Calculations on InGa4AsSb4 (space group Imm2, #44) with GGA-PBEsol (remark: without LO-TO splitting) yield a highest-frequency Γ mode without LO–TO splitting of 245 cm-1.